Computed values

Task: estimate the DFT-LDA result for tetragonal GaSb (gallium antimonide) [P42/mnm, No. 136].
Answer: mean atomic volume 29.4 Å^3/atom

Task: estimate the DFT (PBEsol) result for Au2HgSiS2Se2 [Fmm2].
Answer: formation energy per atom -0.16 eV atom⁻¹

Task: estimate the r2SCAN meta-GGA result for hexagonal Ir2Te [P63/mmc, No. 194].
Answer: mean atomic volume 18.6 Å^3/atom

Task: estimate the SevenNet-0+D3(BJ) (machine-learned potential) result for PbBrI [R-3m] (at 2 GPa).
Answer: mean atomic volume 34.9 Å^3/atom

Q: What does DFT-LDA give for monoclinic Ga2AlP2As [Cm, No. 8]?
A: The formation energy per atom is -0.45 eV atom⁻¹.

Q: What does MACE-MPA-0 (machine-learned potential) give for cubic Ba2AlNbO6 (barium aluminum niobate) [Fm-3m, No. 225]?
A: The modulus of rigidity (Hill average) is 93.31 GPa, the Hill Young's modulus EH is 234.1 GPa, the C11 is 243.0 GPa, the C12 is 116.5 GPa, the C44 is 121.1 GPa and the Poisson's ratio νH in the Hill approximation is 0.254.

Q: What does PBEsol+DMFT give for wolframite nickel tungstate ((010) in-plane biaxial strain of -0.75%) (remark: not the ground state)?
A: The largest long-lived d-shell local moment in the paramagnetic state is 1.848 μ_B and the largest unscreened (instantaneous) d-shell local moment is 1.893 μ_B.

Q: What does DFT (PBEsol) give for tetragonal Na2HgS2 [I4/mmm, No. 139]?
A: The lowest optical phonon frequency at Γ (imaginary shown as negative) is 19.64 cm^-1.

Q: What does rMS-RPBEl give for rhombohedral Cd3ZnSe4 [R3m, No. 160] (remark: doubtful: it includes the strain energy of another functional's geometry)?
A: The formation energy per atom is -0.55 eV atom⁻¹.

Q: What does PET-OMAD-S (machine-learned potential) give for monoclinic InAlSe2 [Cc, No. 9] (remark: without LO-TO splitting)?
A: The top zone-centre optical mode is 362 cm^-1.

Task: estimate the DFT (PBEsol) result for tetragonal TaNbCo2Si2 [P-4m2, No. 115].
Answer: C33 369.3 GPa, C44 117.6 GPa, Poisson's ratio νH in the Hill approximation 0.269, longitudinal wave velocity of the polycrystalline aggregate 6.567 km s⁻¹, transverse sound velocity vt of the polycrystalline aggregate 3.694 km s⁻¹ and elastic Debye temperature θD 502.6 K

Task: estimate the r2SCAN meta-GGA result for rock-salt GaTe [Fm-3m] (+6.75% shear strain between [001] and [110]) (remark: doubtful).
Answer: strain energy 8.977 meV atom⁻¹

Task: estimate the SOGGA11 result for LaBi2As [C2/m].
Answer: average DOS within approximately ±0.4 eV of the Fermi level 0.560 states/eV per atom

Task: estimate the vdW-DF-C09 result for trigonal NaMgCuF6 [P312, No. 149].
Answer: calculated band-gap energy 0.89 eV

Task: estimate the r2SCAN meta-GGA result for SrPb2Te3 [P-3m1].
Answer: formation energy per atom -1.00 eV atom⁻¹

Q: What does PET-OMat-S (machine-learned potential) give for orthorhombic Ti2TaN3 [Immm, No. 71]?
A: The modulus of rigidity (Hill average) is 144.1 GPa, the Hill Young's modulus EH is 368.3 GPa, the Poisson's ratio νH in the Hill approximation is 0.278, the longitudinal wave velocity of the polycrystalline aggregate is 7.309 km s⁻¹, the transverse sound velocity vt of the polycrystalline aggregate is 4.051 km s⁻¹ and the elastic Debye temperature θD is 622.6 K.